formula  symmetry  system  functional  remark  result
ZrN (zirconium nitride)  No. 194  -  DFT-PBEsol  doubtful  mean Fermi velocity 4.724 10⁵ m/s
ZrF (zirconium monofluoride)  No. 166  -  PBE+D3(BJ)  -  mean Fermi velocity 2.434 10⁵ m/s; Drude plasma energy (mean over directions) 1.508 eV; Drude plasma energy (in the basal plane) 1.782 eV; Drude plasma energy (along c) 0.688 eV; resistivity times mean free path, ρλ (mean over directions) 56.84 10⁻¹⁶ Ω m²; resistivity times mean free path, ρλ (in the basal plane) 43.60 10⁻¹⁶ Ω m²
Al₂Ni  No. 164  -  DFT-PBEsol  doubtful  mean Fermi velocity 5.806 10⁵ m/s
ZrY₂Ba  No. 187  +1% strain along the [11̄00] axis, no transverse cell relaxation  DFT-PBEsol  doubtful  mean Fermi velocity 2.362 10⁵ m/s
SbTe  No. 194  -  DFT (LDA)  -  mean Fermi velocity 5.261 10⁵ m/s; energy relative to the P-3m1 structure 350.2 meV/atom
L10 NiCu  P4/mmm  -  LDA (VWN)  -  mean Fermi velocity 2.981 10⁵ m/s; Drude plasma energy (mean over directions) 5.893 eV; Drude plasma energy (in the basal plane) 6.153 eV; Drude plasma energy (along c) 5.336 eV; resistivity times mean free path, ρλ (mean over directions) 6.601 10⁻¹⁶ Ω m²; resistivity times mean free path, ρλ (in the basal plane) 5.872 10⁻¹⁶ Ω m²
SnCuAg₂  No. 119  -  r2SCAN+D3(BJ)  doubtful  mean Fermi velocity 9.701 10⁵ m/s
body-centered cubic gold  -  -  DFT-PBEsol  doubtful  mean Fermi velocity 14.05 10⁵ m/s
AlIn  No. 221  -  DFT-PBE  doubtful  mean Fermi velocity 14.13 10⁵ m/s
BaGe  Cmcm  -  DFT-PBE  doubtful  mean Fermi velocity 3.526 10⁵ m/s
CuGaAsCl  R3m  -  PBE+D3(BJ)  -  mean Fermi velocity 3.856 10⁵ m/s
body-centered cubic silver  -  -  SCAN  -  mean Fermi velocity 14.36 10⁵ m/s
AgCa  No. 63  -  DFT (r2SCAN)  doubtful  mean Fermi velocity 5.526 10⁵ m/s
CuS (copper monosulfide)  No. 131  under 20 GPa pressure  DFT (r2SCAN)  -  mean Fermi velocity 6.874 10⁵ m/s
CoFe₃  No. 221  -  DFT-PBE  doubtful  mean Fermi velocity 2.256 10⁵ m/s
YSn3  Fm-3m  on the lattice of YCd3  WC  doubtful  mean Fermi velocity 6.232 10⁵ m/s
Cr₃Te  No. 225  -  DFT (LDA)  doubtful  mean Fermi velocity 2.498 10⁵ m/s
InBi (indium bismuthide)  No. 59  biaxial ε∥ = -1%, (001) plane  r2SCAN+D4  doubtful  mean Fermi velocity 11.10 10⁵ m/s
Co₂RhNi  No. 156  -  DFT-PBEsol  -  mean Fermi velocity 2.793 10⁵ m/s; spin polarisation near the Fermi level -34.03 %; largest spin moment on one atom 1.715 μB; Drude plasma energy (mean over directions) 5.763 eV; Drude plasma energy (in the basal plane) 6.309 eV; Drude plasma energy (along c) 4.474 eV
CoRu₃  No. 25  -  DFT (LDA)  doubtful  mean Fermi velocity 3.526 10⁵ m/s
Ti2Au  I4/mmm  at 1.5 GPa  SCAN  -  mean Fermi velocity 4.144 10⁵ m/s
L12 AuPd₃  No. 221  biaxial ε∥ = -2%, (110) plane  DFT-PBE  doubtful  mean Fermi velocity 2.552 10⁵ m/s
Hg₃Tl  No. 221  constrained to the MgHg₃ lattice  DFT-PBE  doubtful  mean Fermi velocity 13.62 10⁵ m/s
WMo  Cmmm  -  revPBE  doubtful  mean Fermi velocity 7.685 10⁵ m/s